DFT results

AM05+SOC gives Fe3AlSn2 [P6/mmm] a net spin moment of 0.8 Bohr magnetons per atom.
r²SCAN+rVV10 predicts that Mo3ReSe4Te4 [Pm] (+0.5% uniaxial strain along [010]) has a cell volume per atom of 23 A^3/atom.
vdW-DF-cx gives LaV2Si2C [P4/mmm] (remark: doubtful: it includes the strain energy of another functional's geometry) a ΔEf of -0.7 eV per atom.
PET-MAD-S 1.6 (machine-learned potential) predicts that Ba3MoS6 [C2/m] (remark: without LO-TO splitting) has a top zone-centre optical mode of 404 cm-1.
r2SCAN gives Nb2MoO8 [Cmm2] (using the V2MoO8 cell parameters) a calculated electronic band gap of 1.9 eV.
LDA predicts that BeCd2Te3 [Cmc21] has a ΔEf of -0.4 eV per atom.
rSCAN predicts that Rb2SBr4 [I4/mmm] has a calculated electronic band gap of 2.1 eV.
rVV10 predicts that VMo2Se2Te4 [P3m1] (using the HfMo2Se2Te4 cell parameters) has a D(E) averaged from about 0.2 eV below to about 0.2 eV above EF of 0.256 states/eV per atom, a spin polarisation in the vicinity of the Fermi level of 37.12 % and a highest spin magnetic moment among all atomic sites of 1.228 μB.